Simulation summary

Bi₂ZrO₅ (Pnma) by r²SCANh → calculated band gap 2.49 eV
Ag₃AsSe₄ (I4̄2m) by HSE06 → calculated Eg^dir 0.62 eV, calculated band gap with SOC 0.53 eV
Ag₂SbTe₃ (Immm) by r²SCAN+rVV10 → mean atomic volume 26.4 Å^3/atom
CdAu₂GeTe₂S₂ (C2) by HSE06 → calculated band gap 1.74 eV